DFT results

compound	space group	functional	result
NbWRuNi	P-1	HSE06 hybrid DFT	theoretical E_g 0.0 eV
Al9Nb2Ti	P-3m1	GGA-PBEsol	formation energy -0.3 eV per atom
Ga2CuCaSi	Imm2	AM05	theoretical E_g 0.0 eV
CrV3	Fm-3m	MS2	N(E) within ~0.2 eV of E_F 1.484 states/eV per atom; mean carrier speed at the Fermi energy 3.811 10⁵ m/s